First-principles data

TiSn4S8Se2 (No. 12) by TM → mean electron mass 1.13 electron masses
AlGaGe2S6 (No. 149) by rev-vdW-DF2 → mean electron mass 0.19 electron masses
Be2SiGePSbAs2 (No. 1) by r²SCAN (remark: doubtful: the gap is so narrow that the bands may be inverted) → mean electron mass 0.14 electron masses
RbAlPH (No. 186) by r²SCAN → mean electron mass 0.43 electron masses
BeCu2Cl4 (I-42m) by TASK → mean electron mass 0.41 electron masses
GaB2P2Sb (No. 156) by r2SCAN+D4 → mean electron mass 0.33 electron masses
Sr4SeTe3 (Cmmm) by GGA-PBEsol (remark: doubtful) → mean electron mass 0.34 electron masses
Cu2B2S2TeSe (No. 5) by SOGGA → mean electron mass 0.42 electron masses
Na2InGaS4 (I-4) by HSE → mean electron mass 0.30 electron masses
GaS2 (P-1), sheet, 2 layers by HSE06+D3 → mean electron mass 0.35 electron masses
Mg2Al2S5 (C2/m) by rev-vdW-DF2 (remark: doubtful) → mean electron mass 0.44 electron masses
Cs2K2SnGeF12 (No. 5) by GGA-PBEsol → mean electron mass 0.85 electron masses
KRb5Br6 (Cm) by r2SCAN+D4 → mean electron mass 0.39 electron masses
ScAlSe3 (No. 36) by r2SCAN+D3(BJ) → mean electron mass 0.63 electron masses
Ag3AuAl4O8 (No. 44) by GGA-PBEsol → mean electron mass 0.58 electron masses
Sb2SSeI2 (No. 6) by HISS+SOC → mean electron mass 0.26 electron masses
CsKMnCl4Br2 (I-4m2) by GGA-PBEsol → mean electron mass 0.75 electron masses
Mo2SeTe3 (P2/m), sheet, 4 layers by HSE → mean electron mass 0.55 electron masses
Fr4RbBr5 (Immm) by HISS → mean electron mass 0.35 electron masses
Ca2H3F (No. 26) by GGA-PBEsol → mean electron mass 1.50 electron masses
CaMg5As4 (P-3m1) by HISS → mean electron mass 0.34 electron masses
ordered GeS0.5Se0.5 (No. 14) by DFT-LDA → mean electron mass 0.25 electron masses
CsI2F (P4/mmm) by r2SCAN+rVV10 → mean electron mass 0.34 electron masses
K2SbBr5 (C2) by HSE → mean electron mass 0.39 electron masses
Al5GaS6 (Cm) by PBEsol+D3(BJ) → mean electron mass 0.83 electron masses
HfNiSi (No. 166) by HSE → mean electron mass 0.60 electron masses
K2AgAuZrTe4 (No. 21) by r²SCAN → mean electron mass 0.62 electron masses
Ga4B2N4AsP (No. 8) by DFT-LDA (remark: doubtful) → mean electron mass 0.22 electron masses
In2SnTeO8 (No. 65) by r2SCAN+D3(BJ)-ATM → mean electron mass 0.23 electron masses
MgCdZnS3 (No. 44) by TASK → mean electron mass 0.27 electron masses
Zn2SnSiAs4 (No. 121) by r²SCAN (remark: doubtful) → mean electron mass 0.15 electron masses
Li3PSSe3 (No. 8) by HSE (remark: doubtful) → mean electron mass 1.01 electron masses